First-principles data

With TM, we obtain for a neutral Hg-on-S antisite defect (Hg_S) in HgZn3STe3 in P3m1 (32-atom supercell, referenced to the pure elements) (remark: doubtful: it includes the strain energy of another functional's geometry) a defect formation energy of 2.94 eV.
With HSE, we obtain for a neutral Ga vacancy in In3Ga2P2Sb3 in C2 (30-atom cell, from the pure elements) (remark: doubtful: it includes the strain energy of another functional's geometry) a defect formation energy of 3.47 eV.
Calculations on a neutral Zr vacancy (site 2 of 5) in HfZr12Zn3 in P4/mmm (32-atom cell, from the pure elements) with r²SCAN yield a defect formation energy of 1.61 eV.
Calculations on a neutral S monovacancy (V_S) in Hg3ZnS2Se2 in Cmm2 (32-atom supercell, referenced to the pure elements) with SevenNet-l3i5 (machine-learned potential) yield a defect formation energy of 1.48 eV.
With HSE, we obtain for a neutral Se interstitial in PbCd5Se6 in R3 (24-atom cell, from the pure elements) a defect formation energy of 1.11 eV.
With GGA-PBEsol, we obtain for a neutral Pb monovacancy (V_Pb) (site 2 of 7) in Pb7S5SeTe in Imm2 (28-atom supercell, referenced to the pure elements) a defect formation energy of 2.10 eV.
Calculations on a neutral Ni monovacancy (V_Ni) in intermetallic PtPdNi2 in P4/mmm (32-atom supercell, referenced to the pure elements) with GGA-PBEsol yield a defect formation energy of 1.25 eV.
Calculations on a neutral O monovacancy (V_O) (next to 1 Cd, 1 Mg and 2 Zn) in magnesium cadmium zinc oxide (MgCdZn4O6) in P3 (36-atom supercell, referenced to the pure elements) with SevenNet-l3i5 (machine-learned potential) yield a defect formation energy of 3.95 eV.
Calculations on a neutral Zr vacancy in ZrTi4N2 in R-3m (28-atom cell, from the pure elements) with HSE (remark: doubtful: it includes the strain energy of another functional's geometry) yield a defect formation energy of 1.07 eV.
With SevenNet-l3i5 (machine-learned potential), we obtain for a neutral In interstitial in La2Pd3InSn4 in P-4m2 (30-atom cell, from the pure elements) a defect formation energy of 2.08 eV.
Calculations on neutral H at an interstitial site (H_i) in intermetallic CaNi5 in P6/mmm (36-atom host supercell, Ni-rich regime) with r²SCAN yield a defect formation energy of -0.15 eV.
Calculations on a neutral S monovacancy (V_S) (next to 1 As and 2 In) in a sheet of InAsS3 (20-atom supercell, referenced to the pure elements) with mBEEF (remark: doubtful: it includes the strain energy of another functional's geometry) yield a defect formation energy of 1.39 eV.
Calculations on a neutral I-on-Te antisite in K2TeBr4I2 in I4/m (36-atom cell, from the pure elements) with SevenNet-l3i5 (machine-learned potential) yield a defect formation energy of 1.94 eV.
Calculations on a neutral S vacancy (site 6 of 7) in Mo4S7Te in P3m1 (36-atom cell, from the pure elements) with rVV10 yield a defect formation energy of 3.14 eV.
With MACE-MPA-0 (machine-learned potential), we obtain for a neutral Si-on-Fe antisite in FeCo3Si4 in R3 (32-atom cell, from the pure elements) a defect formation energy of 2.96 eV.
Calculations on a neutral Sn-on-S antisite defect (Sn_S) (site 3 of 7) in lead tin sulfide (Pb4Sn3S7) in Imm2 (28-atom supercell, referenced to the pure elements) with GGA-PBEsol yield a defect formation energy of 2.45 eV.
Calculations on a neutral Hf-on-Zr antisite defect (Hf_Zr) (site 4 of 5) in hafnium zirconium niobium nitride (HfZr5NbN7) in R3m (42-atom supercell, referenced to the pure elements) with r²SCAN yield a defect formation energy of 0.08 eV.
With r²SCAN+D4, we obtain for a neutral Al monovacancy (V_Al) (4-fold site) in zinc aluminum sulfide (ZnAl5S8) in I-4m2 (28-atom supercell, referenced to the pure elements) (remark: doubtful: it includes the strain energy of another functional's geometry) a defect formation energy of 0.37 eV.
Calculations on a neutral S self-interstitial (S_i) in hafnium niobium sulfide (Hf3NbS8) in P-3m1 (36-atom supercell, referenced to the pure elements) with PET-OMAD-S (machine-learned potential) (remark: doubtful: it includes the strain energy of another functional's geometry) yield a defect formation energy of 1.16 eV.
Calculations on a neutral Pd monovacancy (V_Pd) (4-fold site) in lanthanum palladium zinc germanide (La2Pd3ZnGe4) in P-4m2 (30-atom supercell, referenced to the pure elements) with BEEF-vdW (remark: doubtful: it includes the strain energy of another functional's geometry) yield a defect formation energy of 1.79 eV.
With SCAN+rVV10, we obtain for a neutral Se monovacancy (V_Se) in a sheet of nickel gallium selenide (Ni5GaSe2) (32-atom supercell, referenced to the pure elements) (remark: doubtful: it includes the strain energy of another functional's geometry) a defect formation energy of 2.86 eV.
Calculations on a neutral Al-on-Zn antisite defect (Al_Zn) (4-fold site) in intermetallic Sr2Zn3Al5 in P-4m2 (30-atom supercell, referenced to the pure elements) with MS1 (remark: doubtful: it includes the strain energy of another functional's geometry) yield a defect formation energy of -0.21 eV.
With r²SCAN, we obtain for a neutral S-on-Se antisite defect (S_Se) in Cs2PtSSe in Imm2 (35-atom supercell, referenced to the pure elements) a defect formation energy of -0.10 eV.
Calculations on a neutral O monovacancy (V_O) in SrPbTeO6 in P312 (27-atom supercell, referenced to the pure elements) with MACE-MPA-0 (machine-learned potential) yield a defect formation energy of 2.51 eV.
With PET-MAD-S 1.6 (machine-learned potential), we obtain for a neutral Pt monovacancy (V_Pt) in intermetallic YPtPdIn in P63mc (32-atom supercell, referenced to the pure elements) a defect formation energy of 2.03 eV.
With SevenNet-0 (machine-learned potential), we obtain for a neutral In monovacancy (V_In) in rubidium indium phosphide (RbInP) in C2/m (36-atom supercell, referenced to the pure elements) a defect formation energy of 1.50 eV.
With SevenNet-0 (machine-learned potential), we obtain for a neutral Pd-on-Sn antisite in Pd3AuSn2Sb6 in R-3 (24-atom cell, from the pure elements) a defect formation energy of 0.26 eV.
With GGA-PBEsol, we obtain for a neutral P vacancy (site 5 of 5) in In2Al4P5As in P3m1 (48-atom cell, from the pure elements) (remark: doubtful) a defect formation energy of 2.39 eV.
Calculations on a neutral Se monovacancy (V_Se) (site 3 of 4) in mercury zinc selenide (HgZnSe2) in P1 (32-atom supercell, referenced to the pure elements) with HSE (remark: doubtful: it includes the strain energy of another functional's geometry) yield a defect formation energy of 1.91 eV.
Calculations on a neutral Pd vacancy (site 3 of 3) in Pd5Cu3 in Cmmm (32-atom cell, Pd-rich) with HSE (remark: doubtful: it includes the strain energy of another functional's geometry) yield a defect formation energy of 1.24 eV.
With r²SCAN, we obtain for a neutral Tl monovacancy (V_Tl) in potassium thallium gold telluride (KTlAu2Te2) in P-3m1 (24-atom supercell, referenced to the pure elements) a defect formation energy of 0.84 eV.
Calculations on a neutral Cs monovacancy (V_Cs) in CsAuTe2Se in C2/c (40-atom supercell, referenced to the pure elements) with OFR2 (remark: doubtful: it includes the strain energy of another functional's geometry) yield a defect formation energy of 3.20 eV.